| compound | system | functional | remark | result |
|---|---|---|---|---|
| amorphous InGaZnO4 of low density (4.75 g/cm³) | Zn atom (bonded to 4 O at 1.97 to 2.08 Å), defect-free, quenched sample 3 | HSE06 on r2SCAN geometries | such values missed their lab check; a learned potential made the glass | ⁶⁷Zn quadrupole coupling C_Q (eQV_zz/h) 11.7 MHz |
| bare Mo(110) | Cl atom (bonded to 3 Mo of the surface) of reacted AlMe2Cl (split into C2H6Al (on Mo) and Cl (on Mo)), coverage 0.89 per nm² | r2SCAN ΔSCF on r2SCAN+rVV10 geometries | not checked against measurements; other products may be lower | core-level Cl 2p3/2 binding-energy shift (relative to Cl bonded to Al in gaseous AlMe2Cl, after adding the adsorbate-free surface's work function) -1.29 eV; initial-state part of the Cl 2p3/2 shift (relative to Cl bonded to Al in gaseous AlMe2Cl, after adding the adsorbate-free surface's work function) 2.06 eV; final-state (screening) part of the Cl 2p3/2 shift (relative to Cl bonded to Al in gaseous AlMe2Cl, after adding the adsorbate-free surface's work function) -3.35 eV |
| a-InGaZnO (In:Ga:Zn = 2:2:1) | In atom (bonded to 5 O at 2.09 to 2.23 Å) (the lower in coupling of 2 such), non-defective cell, melt-quench realization 5 | LAK on r2SCAN geometries | such values missed their lab check, which had only other elements; a learned potential made the glass; the sign means little, as η is near 1 | ¹¹⁵In quadrupolar coupling constant C_Q 170 MHz |
| densified non-crystalline SiO$_{2}$ | reaction Si-O + H2O → Si-OH + H-O of one molecule with one Si-O bond, at a typical Si–O–Si linkage of 131°, breaking bond 1.63 Å, target Si bonded to 4 O, leaving O to 2 Si | r2SCAN+rVV10 | the glass is a bond-switching model; the attacked bond doesn't fully break | ΔZPE‡ relative to the separated gas molecule and glass host 0.01 eV; ZPE(products) − ZPE(free reactant molecule) − ZPE(empty glass) 0.13 eV |
| amorphous indium-zinc oxide (1:2 In:Zn) | Zn atom (bonded to 4 O at 1.90 to 2.05 Å), non-defective cell, melt-quench realization 2 | LAK on r2SCAN geometries | such values missed their lab check; a learned potential made the glass | ⁶⁷Zn quadrupole coupling C_Q (eQV_zz/h) -21.1 MHz |
| otherwise bare Si(001)-(2×1) | reaction SiH2Cl* → SiHCl* + H* (decomposition of an adsorbed fragment; the group's H moves to a surface Si atom that is bonded to its site, and its Si atom bonds to a surface Si atom that is bonded to its site) at neighbouring atoms of two dimers in one row (Si-SiH2Cl and Si-Cl), surface supercell of 2.36 nm² | r2SCAN+rVV10 | this method missed its lab check on barriers; a bare dimer is flat rather than buckled in some state | E$_{act}$ 0.67 eV; reverse barrier 0.83 eV |
| amorphous indium-gallium oxide (1:1 In:Ga) | In atom (with a share of the trapped electrons; neighbours O at 2.09, 2.11, 2.11 and 2.13 Å; nearest metal In at 2.83 Å; 2.08 Å from the defect) at an O vacancy holding one H (charge -1; as H on metal; the missing O was bonded to 2 In and 1 Ga; nearest metals In at 1.8 Å, In at 2.1 Å, Ga at 2.1 Å, In at 3.7 Å and Ga at 3.7 Å) | LAK ΔSCF on r2SCAN geometries | not checked against measurements; a learned potential made the glass; metals trap two of the electrons, and in HSE06 such forms are almost never as stable as charge +1; without the cell's charged background, about 0.2 eV higher per unit of positive charge | In 3d core-level binding energy shift relative to the In average in the defect-free film -0.38 eV |
| diffusion of the O vacancy in bulk monoclinic HfO2 | charge +2 | DD-PBE0 | not checked against measurements; no finite-size charge correction | activation barrier for migration 0.83 eV |